When slip by [100] on (001) in RhSi in P213 (between atomic planes 1.43 Å apart) is calculated with r2SCAN meta-GGA (remark: not checked against measurements), the unstable stacking-fault energy, also relaxed sideways is 1474 mJ/m² and the position of the unstable stacking fault as a fraction of the slip vector (normal and lateral relaxation) is 0.25.

When a Va_O-In_Hf pair in m-hafnium(IV) oxide (charge +2, spin 1/2, on the O site with 3 Hf at a mean 2.08 Å, about C1 symmetry, nucleus: Hf with 7 O at 2.06 to 2.24 Å, 3.38 Å from the atom with the most spin) is calculated with PBEsol on HSE06 geometries, the Voronoi atomic spin population ρ is -0.003 electrons.

We ran ωB97M-V//ωB97X-D3(BJ) on gaseous Mg(NCO)2 (name: bis(isocyanato)magnesium) and found that its E(cation//cation) − E(cation//neutral) is -0.14 eV and its energy of the relaxed anion relative to the anion at the neutral geometry is -0.66 eV.

When the reaction CF3C(O)CC(O)CF2O* → CF2C(O)CC(CF3)O* + O* on Cu(111) is calculated with optB88-vdW//rev-vdW-DF2 (remark: the same calculation in rev-vdW-DF2 missed its lab check), the reaction barrier measured from the adsorbed reactant is 1.41 eV.

When Ta on Mo's site beside a vacancy of Te in free-standing monolayer 2H-MoTe2 is calculated with rev-vdW-DF2 (remark: not checked against measurements), the formation energy when neutral (from bcc Ta, bcc Mo and solid Te) is 2.19 eV.

When the RhCp(C2H4)2/H₂ thermal ALD process for Rh on Rh(111) (doses: 10 Pa for 2 s then 100 Pa for 10 s, with 5 s purges) is calculated with a mean-field microkinetic model on rev-vdW-DF2 (worse than guessing on published processes) (remark: this model missed its lab check; the model has no sink for the precursor's carbon, so any that stays limits growth; self-limited growth), the net Rh deposition per ALD cycle at 300 °C is 2.1 atoms/nm² and the net Rh deposition per ALD cycle at 400 °C is 2.3 atoms/nm².

We ran ωB97M-V without VV10//ωB97X-D3(BJ) on gaseous Pb(OH) (name: hydroxolead) (remark: not checked against measurements) and found that its mean static electronic polarisability is 8.42 Å3.

We ran HSE06 on r²SCAN geometries on an In atom (bonded to 5 O at 2.09 to 2.16 Å) in amorphous In-Ga-Zn oxide (In:Ga:Zn = 4:1:1) (defect-free, quenched sample 1) (remark: such values missed their lab check, which had only other elements; a learned potential made the glass) and found that its ¹¹⁵In NQCC (C_Q) is 186 MHz.

We ran PBE0-D3(BJ) on the gas-phase reaction LaCl2(NEt2) → LaCl2 + NEt2 (remark: not checked against measurements) and found that its bond strength as the dissociation enthalpy at T = 298 K is 354.8 kJ/mol and its entropy of reaction at 298 K and 1 bar is 169 J/(mol K).

We ran transition-state theory on ωB97M(2)//PBE0-D3(BJ) on the gas-phase reaction Ta(NMe2)5 + NH3 → Ta(NH2)(NMe2)4 + HNMe2 (remark: not checked against measurements; the barrier from the reactants' complex may be much higher) and found that its log10 k_eff (s⁻¹) per molecule at 100 Pa co-reactant pressure and 200 °C is -0.7, its log10 k_eff (s⁻¹) per molecule at 100 Pa co-reactant pressure and 300 °C is -0.3 and its log10 k_eff (s⁻¹) per molecule at 100 Pa co-reactant pressure and 400 °C is 0.0.

We ran r²SCAN + transition-state theory with a kT/h prefactor on a single O vacancy near where noncrystalline Al₂O₃ meets the (112̄0) face of ZnO (3.8 Å into the ZnO from interface 1, total charge +1, reaction: H in the O vacancy → the vacancy + H on a nearby anion) (remark: one path at one site in one model; the products have a lower arrangement; not checked against measurements) and found that its zero-point-corrected log10 of the reverse reaction rate in s⁻¹ at 125 °C is -0.1 and its zero-point-corrected log10 of the reverse reaction rate in s⁻¹ at 400 °C is 5.5.

We ran a collision-limit estimate on CCSD(T)//PBE0-D3(BJ) on the gas-phase reaction GaF3(NHMe2) → GaF3 + HNMe2 (remark: not checked against measurements) and found that its log10 of the upper-bound first-order rate constant (s⁻¹) in the high-pressure limit at 200 °C is -2.1, its log10 of the upper-bound first-order rate constant (s⁻¹) in the high-pressure limit at 300 °C is 1.4 and its log10 of the upper-bound first-order rate constant (s⁻¹) in the high-pressure limit at 400 °C is 3.9.

We ran HSE06 on r²SCAN geometries on an O atom (bonded to 3 Ga; 2.84 Å from the defect) at an O vacancy holding one H (charge +1; as H on metal; the missing O was bonded to 3 Ga; nearest metals Ga at 1.8 Å, Ga at 2.0 Å, Ga at 2.1 Å, Ga at 2.8 Å and Ga at 3.4 Å) in amorphous 1:4:1 indium-gallium-zinc oxide (remark: such values missed their lab check; a learned potential made the glass) and found that its ¹⁷O C_Q is 5.90 MHz.

We ran rev-vdW-DF2 on the reaction H2* → 2 H* on Al-terminated RuAl(100) precovered with 14.9 F per nm² (slab area 1.07 × 10⁻¹⁴ cm² per cell) (remark: this method missed its lab check on clean surfaces' barriers; the surface itself rearranges) and found that its reaction barrier measured from the adsorbed reactant is 1.59 eV, its reverse reaction barrier with respect to separately adsorbed products is 2.34 eV, its TS energy vs. gas-phase reactant is 1.54 eV and its difference in gas-referenced transition-state energy between the covered and clean surfaces (covered − clean) is 0.73 eV.

We ran r²SCAN+rVV10//rev-vdW-DF2 on SiCl3F adsorbed on Si-terminated Mo3Si(110) (remark: the same calculation in rev-vdW-DF2 missed its lab check) and found that its E_ad (negative = bound) is -0.45 eV and its energy of formation from HF(g), SiH₄(g), HCl(g) and H₂(g) is -4.32 eV.

We ran r²SCAN ΔSCF on r²SCAN+rVV10 geometries on an O atom (bonded to 2 Si of the surface) of reacted N2O (split into N2 (on Ni) and O (on Si)) on bare NiSi(010), in the setting Pnma, whose b is the shortest axis (coverage 0.89 per nm²) (remark: not checked against measurements; the thin slab distorts; the surface is metastable, as it has a lower form; other products may be lower) and found that its BE(O 1s) + Φ(adsorbate-free surface) − BE(O 1s, O bonded to N in N₂O gas) is -6.63 eV, its initial-state contribution to the oxygen 1s chemical shift from oxygen bonded to nitrogen in N₂O vapour, corrected by adding the adsorbate-free substrate's work function is -2.38 eV and its core-hole screening part of the O 1s CLS relative to O bonded to N in an isolated N₂O molecule, with the pre-adsorption surface work function added to the binding energy is -4.25 eV.